{"compound": "wurtzite MgSe", "system": "-1% equibiaxial strain in (0001)", "method": "PBEsol+D3(BJ)", "strain energy [meV atom⁻¹]": 1.201, "mean in-plane stress (negative in compression) [GPa]": -0.745}